1. reaction Ru(cyclo[C(CHCH3)CHCHCHCH])(dmpd)* → Ru(dmpd)* + cyclo[C(CHCH3)CHCHCHCH]* on Ru(0001), dmpd: 2,4-dimethylpentadienyl: harmonic transition-state theory on rev-vdW-DF2 (remark: this method missed its lab check on barriers; the barrier may be far too high, as the path may not begin at the reactant's lowest pose) log10 k_f(200 °C) in s⁻¹ 4.1, log10 k_f(300 °C) in s⁻¹ 5.6, log10 k_f(400 °C) in s⁻¹ 6.7, log10(k_rev/s⁻¹) at 300 °C, per site at unit coverages 2.3
2. reaction H₂* + O* → OH* + H* on Mo(321): harmonic transition-state theory on optB88-vdW//rev-vdW-DF2 (remark: the same calculation in rev-vdW-DF2 missed its lab check on barriers) base-10 logarithm of the per-site forward rate constant in s⁻¹ at 200 °C and unit coverages 3.2, base-10 logarithm of the per-site forward rate constant in s⁻¹ at 300 °C and unit coverages 4.9, base-10 logarithm of the per-site forward rate constant in s⁻¹ at 400 °C and unit coverages 6.1, log10(k_rev/s⁻¹) at 300 °C, per site at unit coverages 2.9